{"formula": "BaAu2In2", "sg": "Pnma", "case": "r2SCAN-relaxed structure, b < a < c", "xc": "r²SCAN with spin–orbit coupling + Boltzmann transport with a constant mean free path", "remark": "not checked against measurements", "transverse orbital magnetoresistance Δρ/ρ (averaged over three axes, with field times mean free path at 100 T nm) [%]": 6.9, "transverse orbital magnetoresistance Δρ/ρ (averaged over three axes, with field times mean free path at 1000 T nm) [%]": 140, "longitudinal orbital magnetoresistance Δρ/ρ (averaged over three axes, with field times mean free path at 100 T nm) [%]": 2.3, "longitudinal orbital magnetoresistance Δρ/ρ (averaged over three axes, with field times mean free path at 1000 T nm) [%]": 29}
{"formula": "PdBi", "sg": "P63/mmc", "case": "at the r2SCAN equilibrium geometry", "xc": "PBEsol + Boltzmann transport with a constant mean free path", "remark": "not checked against measurements", "transverse orbital magnetoresistance Δρ/ρ (averaged over three axes, with field times mean free path at 100 T nm) [%]": 0.89, "transverse orbital magnetoresistance Δρ/ρ (averaged over three axes, with field times mean free path at 1000 T nm) [%]": 27, "longitudinal orbital magnetoresistance Δρ/ρ (averaged over three axes, with field times mean free path at 100 T nm) [%]": 0.39, "longitudinal orbital magnetoresistance Δρ/ρ (averaged over three axes, with field times mean free path at 1000 T nm) [%]": 11}
{"formula": "YCuAl", "sg": "P-62m", "case": "at the r2SCAN equilibrium geometry", "xc": "PBEsol + Boltzmann transport with a constant mean free path", "remark": "not checked against measurements", "transverse orbital magnetoresistance Δρ/ρ (averaged over three axes, with field times mean free path at 100 T nm) [%]": 2.7, "transverse orbital magnetoresistance Δρ/ρ (averaged over three axes, with field times mean free path at 1000 T nm) [%]": 51, "longitudinal orbital magnetoresistance Δρ/ρ (averaged over three axes, with field times mean free path at 100 T nm) [%]": 1.2, "longitudinal orbital magnetoresistance Δρ/ρ (averaged over three axes, with field times mean free path at 1000 T nm) [%]": 20}
{"formula": "InTaS2", "sg": "P63/mmc", "case": "r2SCAN structure", "xc": "r²SCAN + Boltzmann transport with a constant mean free path", "remark": "not checked against measurements; without dispersion, so weakly bound layers or chains may lie too far apart", "transverse orbital magnetoresistance Δρ/ρ (averaged over three axes, with field times mean free path at 100 T nm) [%]": 1.5, "transverse orbital magnetoresistance Δρ/ρ (averaged over three axes, with field times mean free path at 1000 T nm) [%]": 31, "longitudinal orbital magnetoresistance Δρ/ρ (averaged over three axes, with field times mean free path at 100 T nm) [%]": 0.41, "longitudinal orbital magnetoresistance Δρ/ρ (averaged over three axes, with field times mean free path at 1000 T nm) [%]": 7.5}
{"formula": "Zr2NiAs2", "sg": "P63/mmc", "case": "r2SCAN structure", "xc": "r²SCAN with spin–orbit coupling + Boltzmann transport with a constant mean free path", "remark": "not checked against measurements", "transverse orbital magnetoresistance Δρ/ρ (averaged over three axes, with field times mean free path at 100 T nm) [%]": 3.0, "transverse orbital magnetoresistance Δρ/ρ (averaged over three axes, with field times mean free path at 1000 T nm) [%]": 110, "longitudinal orbital magnetoresistance Δρ/ρ (averaged over three axes, with field times mean free path at 100 T nm) [%]": 1.0, "longitudinal orbital magnetoresistance Δρ/ρ (averaged over three axes, with field times mean free path at 1000 T nm) [%]": 18}
{"formula": "HfOsSi", "sg": "P-62m", "case": "r2SCAN structure", "xc": "r²SCAN with spin–orbit coupling + Boltzmann transport with a constant mean free path", "remark": "not checked against measurements", "transverse orbital magnetoresistance Δρ/ρ (averaged over three axes, with field times mean free path at 100 T nm) [%]": 2.1, "transverse orbital magnetoresistance Δρ/ρ (averaged over three axes, with field times mean free path at 1000 T nm) [%]": 59, "longitudinal orbital magnetoresistance Δρ/ρ (averaged over three axes, with field times mean free path at 100 T nm) [%]": 1.1, "longitudinal orbital magnetoresistance Δρ/ρ (averaged over three axes, with field times mean free path at 1000 T nm) [%]": 19}
{"formula": "KAu4In2", "sg": "I4/mcm", "case": "r2SCAN structure", "xc": "r²SCAN with spin–orbit coupling + Boltzmann transport with a constant mean free path", "remark": "not checked against measurements", "transverse orbital magnetoresistance Δρ/ρ (averaged over three axes, with field times mean free path at 100 T nm) [%]": 6.8, "transverse orbital magnetoresistance Δρ/ρ (averaged over three axes, with field times mean free path at 1000 T nm) [%]": 110, "longitudinal orbital magnetoresistance Δρ/ρ (averaged over three axes, with field times mean free path at 100 T nm) [%]": 3.6, "longitudinal orbital magnetoresistance Δρ/ρ (averaged over three axes, with field times mean free path at 1000 T nm) [%]": 43}
{"formula": "L12 Pd3Sn", "sg": "Pm-3m", "case": "r2SCAN structure", "xc": "PBEsol + Boltzmann transport with a constant mean free path", "remark": "not checked against measurements", "transverse orbital magnetoresistance Δρ/ρ (averaged over three axes, with field times mean free path at 100 T nm) [%]": 3.2, "transverse orbital magnetoresistance Δρ/ρ (averaged over three axes, with field times mean free path at 1000 T nm) [%]": 92, "longitudinal orbital magnetoresistance Δρ/ρ (averaged over three axes, with field times mean free path at 100 T nm) [%]": 1.3, "longitudinal orbital magnetoresistance Δρ/ρ (averaged over three axes, with field times mean free path at 1000 T nm) [%]": 15}
{"formula": "CdMo6S8", "sg": "R-3", "case": "at the r2SCAN equilibrium geometry", "xc": "HSE06 + Boltzmann transport with a constant mean free path", "remark": "not checked against measurements", "transverse orbital magnetoresistance Δρ/ρ (averaged over three axes, with field times mean free path at 100 T nm) [%]": 1.1, "transverse orbital magnetoresistance Δρ/ρ (averaged over three axes, with field times mean free path at 1000 T nm) [%]": 32, "longitudinal orbital magnetoresistance Δρ/ρ (averaged over three axes, with field times mean free path at 100 T nm) [%]": 0.78, "longitudinal orbital magnetoresistance Δρ/ρ (averaged over three axes, with field times mean free path at 1000 T nm) [%]": 20}
{"formula": "Chevrel-phase Mo3Te4", "case": "at the r2SCAN equilibrium geometry", "xc": "HSE06 + Boltzmann transport with a constant mean free path", "remark": "not checked against measurements; its Fermi surface is small, so slight doping could change this greatly; this method found a gap on its coarse mesh, which may be false", "transverse orbital magnetoresistance Δρ/ρ (averaged over three axes, with field times mean free path at 100 T nm) [%]": 8.9, "transverse orbital magnetoresistance Δρ/ρ (averaged over three axes, with field times mean free path at 1000 T nm) [%]": 180, "longitudinal orbital magnetoresistance Δρ/ρ (averaged over three axes, with field times mean free path at 100 T nm) [%]": 4.9, "longitudinal orbital magnetoresistance Δρ/ρ (averaged over three axes, with field times mean free path at 1000 T nm) [%]": 73}
{"formula": "Y5Ge4", "sg": "Cmce", "case": "r2SCAN structure, axes b < c < a", "xc": "PBEsol + Boltzmann transport with a constant mean free path", "remark": "not checked against measurements", "transverse orbital magnetoresistance Δρ/ρ (averaged over three axes, with field times mean free path at 100 T nm) [%]": 2.6, "transverse orbital magnetoresistance Δρ/ρ (averaged over three axes, with field times mean free path at 1000 T nm) [%]": 63, "longitudinal orbital magnetoresistance Δρ/ρ (averaged over three axes, with field times mean free path at 100 T nm) [%]": 0.86, "longitudinal orbital magnetoresistance Δρ/ρ (averaged over three axes, with field times mean free path at 1000 T nm) [%]": 15}
{"formula": "YNi2Si2", "sg": "I4/mmm", "case": "at the r2SCAN equilibrium geometry", "xc": "PBEsol + Boltzmann transport with a constant mean free path", "remark": "not checked against measurements", "transverse orbital magnetoresistance Δρ/ρ (averaged over three axes, with field times mean free path at 100 T nm) [%]": 0.84, "transverse orbital magnetoresistance Δρ/ρ (averaged over three axes, with field times mean free path at 1000 T nm) [%]": 22, "longitudinal orbital magnetoresistance Δρ/ρ (averaged over three axes, with field times mean free path at 100 T nm) [%]": 0.42, "longitudinal orbital magnetoresistance Δρ/ρ (averaged over three axes, with field times mean free path at 1000 T nm) [%]": 10}
{"formula": "TaRhP", "sg": "Pnma", "case": "r2SCAN-relaxed structure, b < a < c", "xc": "LAK + Boltzmann transport with a constant mean free path", "remark": "not checked against measurements", "transverse orbital magnetoresistance Δρ/ρ (averaged over three axes, with field times mean free path at 100 T nm) [%]": 2.2, "transverse orbital magnetoresistance Δρ/ρ (averaged over three axes, with field times mean free path at 1000 T nm) [%]": 57, "longitudinal orbital magnetoresistance Δρ/ρ (averaged over three axes, with field times mean free path at 100 T nm) [%]": 1.7, "longitudinal orbital magnetoresistance Δρ/ρ (averaged over three axes, with field times mean free path at 1000 T nm) [%]": 38}
{"formula": "Ca5Au3", "sg": "I4/mcm", "case": "at the r2SCAN equilibrium geometry", "xc": "r²SCAN with spin–orbit coupling + Boltzmann transport with a constant mean free path", "remark": "not checked against measurements", "transverse orbital magnetoresistance Δρ/ρ (averaged over three axes, with field times mean free path at 100 T nm) [%]": 4.3, "transverse orbital magnetoresistance Δρ/ρ (averaged over three axes, with field times mean free path at 1000 T nm) [%]": 94, "longitudinal orbital magnetoresistance Δρ/ρ (averaged over three axes, with field times mean free path at 100 T nm) [%]": 2.0, "longitudinal orbital magnetoresistance Δρ/ρ (averaged over three axes, with field times mean free path at 1000 T nm) [%]": 30}
{"formula": "SrHg", "sg": "Pm-3m", "case": "at the r2SCAN equilibrium geometry", "xc": "PBEsol + Boltzmann transport with a constant mean free path", "remark": "not checked against measurements", "transverse orbital magnetoresistance Δρ/ρ (averaged over three axes, with field times mean free path at 100 T nm) [%]": 1.3, "transverse orbital magnetoresistance Δρ/ρ (averaged over three axes, with field times mean free path at 1000 T nm) [%]": 34, "longitudinal orbital magnetoresistance Δρ/ρ (averaged over three axes, with field times mean free path at 100 T nm) [%]": 0.53, "longitudinal orbital magnetoresistance Δρ/ρ (averaged over three axes, with field times mean free path at 1000 T nm) [%]": 11}
{"formula": "Zr5Ni4Al", "sg": "P4/m", "case": "at the r2SCAN equilibrium geometry", "xc": "PBEsol + Boltzmann transport with a constant mean free path", "remark": "not checked against measurements", "transverse orbital magnetoresistance Δρ/ρ (averaged over three axes, with field times mean free path at 100 T nm) [%]": 1.5, "transverse orbital magnetoresistance Δρ/ρ (averaged over three axes, with field times mean free path at 1000 T nm) [%]": 40, "longitudinal orbital magnetoresistance Δρ/ρ (averaged over three axes, with field times mean free path at 100 T nm) [%]": 0.73, "longitudinal orbital magnetoresistance Δρ/ρ (averaged over three axes, with field times mean free path at 1000 T nm) [%]": 16}